With LAK on r2SCAN geometries, we obtain for a Ga atom (neighbours O at 1.83, 1.87, 1.90 and 2.07 Å; nearest metal Zn at 2.88 Å; 1.73 Å from the defect) at an O vacancy (charge +1; the missing O was bonded to 1 In, 1 Ga and 1 Zn; nearest metals Ga at 1.7 Å, Zn at 1.9 Å, In at 2.1 Å, Zn at 3.3 Å and In at 3.4 Å) in amorphous mixed oxide of indium, gallium and zinc in the atomic proportions 2:1:2 (remark: a learned potential made the glass; this form is never the stable one in HSE06) a s-projected atomic spin population (PAW sphere) of 0.032 electrons, a p contribution to the atom's net spin in its projector augmented-wave (PAW) sphere of 0.040 electrons and a d-orbital spin population in the atom's PAW sphere of 0.009 electrons.
Calculations on gas-phase cleavage of RuBr(CO)₄⁺ into RuBr(CO)₃ and CO with charge retention on CO with ωB97M-V//ωB97X-D3(BJ) (remark: not checked against measurements) yield an energy of dissociation at 0 K of 7.64 eV.
With PBEsol on r2SCAN geometries, we obtain for Sc on Cu's site at the coherent twin boundary on (111) in Cu (space group Fm-3m) (remark: not checked against measurements) a ΔE_seg (site adjacent to the fault plane, nearest position, negative = segregation favored) of -0.010 eV and a segregation energy at the lowest-energy site near the fault (negative = bound) of -0.020 eV.
With DFT (r2SCAN), we obtain for an O atom (bonded to 2 In, 1 Ga and 1 Zn at 1.83 to 2.43 Å) in amorphous mixed oxide of indium, gallium and zinc in the atomic proportions 5:1:6 (melt-quench model no. 2, without defects) (remark: such values missed their lab check; a learned potential made the glass) a ¹⁷O quadrupole coupling C_Q (eQV_zz/h) of 3.57 MHz and a quadrupole asymmetry parameter η of 0.35.
With optB88-vdW//r2SCAN+rVV10, we obtain for the reaction Ru(EtCp)2 → C14H17Ru* + H* (by C-H scission, and then H2O leaves to the gas, taking the surface's OH with it; Ru(EtCp)2 = bis(ethylcyclopentadienyl)ruthenium) on wurtzite CoO(0001) with 5.7 bridging OH per nm² (a model of cobalt's native oxide) (1.40 nm² cell) (remark: not checked against measurements; other bonds change too; this method nearly closes the oxide's gap) a ΔEr for forming the adsorbed products from the non-interacting reactants of -0.89 eV, an overall energy change of reaction from isolated reactants to isolated products of 0.30 eV and a reaction energy for desorption of the gaseous product of 1.19 eV.
With HSE06 on r2SCAN+rVV10 geometries, we obtain for an α-In₂Se₃-type Ga₂S₃ monolayer (under -4% biaxial strain, relaxed from a polar initial structure, fourfold-coordinated metal at the bottom and sixfold-coordinated metal on top) (remark: not checked against measurements) an out-of-plane 2D polarization (positive upward) of -15.64 pC/m and an electrostatic potential step ΔV (upper minus lower vacuum) of -1.767 V.
With LAK on r2SCAN geometries, we obtain for an O atom (bonded to 2 In and 2 Zn; 2.98 Å from the defect) at an O vacancy (charge +2; the missing O was bonded to 2 In and 1 Zn; nearest metals In at 2.0 Å, In at 2.1 Å, Zn at 2.8 Å, Zn at 3.3 Å and Zn at 3.5 Å) in non-crystalline In-Zn oxide of metal composition In:Zn = 1:1 (remark: such values missed their lab check; a learned potential made the glass) a ¹⁷O quadrupole coupling C_Q (eQV_zz/h) of -2.02 MHz.
With transition-state theory on r2SCAN+rVV10, we obtain for a Ru monomer at a close-packed step on Mo(110) (remark: this method missed its lab check on barriers; the slab's magnetism may be an artefact) a rate constant k(25 °C) per path for terrace hops of 0.088 s⁻¹, a rate constant k(100 °C) per path for terrace hops of 43 s⁻¹, a rate constant k(250 °C) per path for terrace hops of 49000 s⁻¹ and a rate constant k(400 °C) per path for terrace hops of 2.4e+06 s⁻¹.